Calculated properties

compound & space group & case & functional & result \\
\hline
TiNbGaAl & Pmmm & +2% biaxial strain in the (100) plane, other dimensions held & optB86b-vdW & density of states within about 0.2 eV of the Fermi energy 0.570 states/eV per atom; average Fermi velocity 4.725 10⁵ m/s; total energy per atom referenced to zero strain 10.82 meV per atom; average in-plane stress (tensile positive) 5.333 GPa \\
HfAuAg & I4mm & - & DFT-r2SCAN & density of states within about 0.2 eV of the Fermi energy 0.504 states/eV per atom; average Fermi velocity 2.413 10⁵ m/s; orientationally averaged unscreened plasma frequency 2.417 eV; Drude ħω_p (ab-plane component) 2.459 eV; intraband plasma frequency ω$_{p}$ (E ∥ c) 2.331 eV; ⟨ρλ⟩ (orientational average) 28.71 10⁻¹⁶ Ω m² \\
Pd$_{3}$Ge & Pm$\bar{3}$m & - & HISS & density of states within about 0.2 eV of the Fermi energy 0.235 states/eV per atom; average Fermi velocity 3.237 10⁵ m/s \\
Pd3Ge2 & P-3m1 & - & DFT-PBEsol & density of states within about 0.2 eV of the Fermi energy 0.587 states/eV per atom; orientationally averaged unscreened plasma frequency 6.037 eV; Drude ħω_p (ab-plane component) 6.094 eV; intraband plasma frequency ω$_{p}$ (E ∥ c) 5.921 eV; ⟨ρλ⟩ (orientational average) 8.578 10⁻¹⁶ Ω m²; (ρλ)_ab 8.277 10⁻¹⁶ Ω m² \\
Zr$_{2}$Cu$_{4}$ZnAl & P$\bar{3}$m1 & on the lattice of Zr2Ni4ZnAl & BEEF-vdW & density of states within about 0.2 eV of the Fermi energy 0.521 states/eV per atom \\
TiPtGa & P6$_{3}$/mmc & - & optB88-vdW & density of states within about 0.2 eV of the Fermi energy 0.621 states/eV per atom \\
TiMoSi$_{2}$C$_{4}$ & P3m1 & at 16 GPa & r2SCAN+SOC & density of states within about 0.2 eV of the Fermi energy 0.217 states/eV per atom \\
Ge3Si2C & P3m1 & +0.8% biaxial strain in the (11-20) plane & DFT-PBEsol & density of states within about 0.2 eV of the Fermi energy 0.093 states/eV per atom; total energy per atom referenced to zero strain 1.464 meV per atom; average in-plane stress (tensile positive) 1.603 GPa \\